1. TlPbTeI (space group R3m): r2SCAN+rVV10 Te 5s orbital occupancy per atom 1.7, occupied Te 5s band center relative to the valence band maximum -10.78 eV, Te 5p orbital occupancy per atom 4.4, occupied Te 5p band center relative to the valence band maximum -2.04 eV, I 5p orbital occupancy per atom 5.2, occupied I 5p band center relative to the valence band maximum -2.65 eV
2. Ca₃Au₂Bi₃ (space group Cmcm): r2SCAN+rVV10 absorption cross section per particle volume (C_abs/V) for a small sphere immersed in water, 400 to 700 nm 13 μm²/μm³, absorption cross section per particle volume (C_abs/V) for a small sphere immersed in water, 700 to 1350 nm 5.9 μm²/μm³
3. YAuS₂ (space group C2/c): r2SCAN+rVV10 effective mass of holes in the b direction 0.41 mₑ, hole effective mass at 18 degrees from the direction perpendicular to the bc plane 0.54 mₑ, hole eff. mass (18° from c) 0.98 mₑ
4. NiRhTe₄ (space group P2/m): r2SCAN+rVV10 plasma frequency ω_p 3.97 eV, Fermi velocity v_F (rms) 6.70 ×10⁵ m/s, ρ·λ 22.2 ×10⁻¹⁶ Ω m², minimum plasma energy ħω_p 3.05 eV, ω_p,max 4.46 eV, best-axis ρλ 18.4 ×10⁻¹⁶ Ω m²
5. Y₂Pt₄InAl (space group P3̄m1): r2SCAN meta-GGA modulus of rigidity (G) 43.3 GPa, modulus of elasticity in tension 117 GPa, Poisson's ratio σ 0.36, mass per unit volume 11.7 g/cm^3, bulk modulus of elasticity 136 GPa, A^U 0.40
6. Y₄MgPt (space group F4̄3m): r2SCAN meta-GGA volume 27.8 Å3/atom
7. TlSrLaCl6 (space group P-31c): r2SCAN+rVV10 magnitude of e²qQ/h at the Cl site 5.68 MHz, highest nuclear quadrupole resonance frequency of chlorine 2.93 MHz
8. RbPu₃I₈ (space group R3̄m): r2SCAN+rVV10 DOS(E_F) 1.15 per eV per atom
9. CaB₂S₄ (space group Cccm): r2SCAN + SOC spin splitting ΔE_VB 0.00 meV, valence-band spin-splitting strength α_v 0.00 eV Å, CB spin splitting 0.00 meV, spin-splitting coefficient α_CB 0.00 eV Å
10. CaMn(SO₄)₂ (space group C2/m): r2SCAN+U shifted to the HSE06 gap long-wavelength refractive index 1.62, electronic part of the relative permittivity (ε_el) 2.63, refractive index at 589 nm 1.63, long-wavelength refractive-index anisotropy 0.024, birefringence (λ = 589 nm) 0.024, Abbe value 73
11. Al₅As₃S₃ (space group Pmm2): r2SCAN meta-GGA Al–S nearest-neighbor distance 2.18 Å, Al–As nearest-neighbor distance 2.42 Å
12. Sc₁₂RuAl₃ (space group P4/mmm): r2SCAN meta-GGA Bader partial charge averaged over Sc sites 0.89 e, Bader partial charge averaged over Ru sites -3.23 e, Bader partial charge averaged over Al sites -2.30 e
13. Cs₆Br₂ClF₃ (space group C2/m): r2SCAN+rVV10 Cs–F nearest-neighbor distance 3.00 Å, Cs–Cl nearest-neighbor distance 3.43 Å, Cs–Br nearest-neighbor distance 3.49 Å
14. Y₄Rh₉Ga₅ (space group R3̄m): r2SCAN meta-GGA spectral extent of optical hyperbolicity 0.00 eV, average interband ε₂ between 800 and 2500 nm 47
15. C₁₄H₉IN₂ (space group P1̄): HSE06 hybrid DFT calculated VBM–CBM gap 2.82 eV
16. MgZrNiPt (space group F4̄3m): r2SCAN meta-GGA modulus of rigidity (G) 48.4 GPa, modulus of elasticity in tension 131 GPa, Poisson's ratio σ 0.35, mass per unit volume 9.45 g/cm^3, bulk modulus of elasticity 146 GPa, A^U 1.2